First-principles data

[DFT-LDA] ReTe2 in Pa-3 (remark: doubtful: it includes the strain energy of another functional's geometry): E − E_2H = 2.31 meV atom⁻¹
[r2SCAN meta-GGA] S2 W1 in P-3m1 (remark: doubtful: it includes the strain energy of another functional's geometry): E − E_2H = 327.6 meV atom⁻¹